CoIrLaO6 (P312), at 4 GPa / GGA-PBEsol / V/N: 12.2 A^3/atom
Li2BeSiTe4 (P1), +4.5% biaxial strain in the (001) plane / GGA-PBEsol (remark: doubtful) / electron effective mass: 0.42 m₀